formula & symmetry & case & method & remark & result \\
\hline
niobium chromium nitride (NbCrN) & P4/nmm & (110) face, 4.2 Å film & HSE06 hybrid DFT & - & theoretical band gap 0.00 eV \\
Ca-Sc-Pd compound CaSc$_{4}$Pd$_{5}$ & P4/mmm & (110) face, 9.4 Å film & DFT (PBEsol) & - & N(E) within ~0.2 eV of E$_{F}$ 0.619 states/eV per atom \\
molybdenum cobalt nickel silicide (Mo$_{2}$CoNiSi$_{2}$) & R3m & Sn$_{\mathrm{Si}}$ center (4-fold site), 1 in 8 & HSE06 hybrid DFT & doubtful: the k-mesh, or the interpolation on it, may be too coarse & N(E) within ~0.4 eV of E$_{F}$ 0.616 states/eV per atom \\
molybdenum nickel silicide (MoNi$_{2}$Si$_{2}$) & P4/mbm & Zn$_{\mathrm{Si}}$ center, 1 in 12 & r2SCAN+SOC & doubtful: it includes the strain energy of another functional's geometry & substitutional energy 0.98 eV \\